Calculated properties

r2SCAN meta-GGA predicts that tetragonal Pd4LaCa3 in P4/mmm has a bulk modulus K of 61 GPa.

r2SCAN meta-GGA gives Ag2GeS3 in P21/c a bulk modulus K of 39 GPa.

r2SCAN meta-GGA predicts that Rb2Zr3Te6 in C2/m has a bulk modulus K of 29 GPa.

r2SCAN+rVV10 predicts that monoclinic TaMgLaCaO6 in P21 has a bulk modulus K of 158 GPa.

r2SCAN meta-GGA gives Ti3Cu4Ga4 in Immm a bulk modulus K of 134 GPa.

r2SCAN meta-GGA gives orthorhombic Ga5Zr3 in Cmcm a bulk modulus K of 120 GPa.

r2SCAN+U gives monoclinic ZnCu16Sr7O24 in Cm a bulk modulus K of 101 GPa.

r2SCAN meta-GGA gives monoclinic Nb4CuTe2Se6 in C2/m a bulk modulus K of 34 GPa.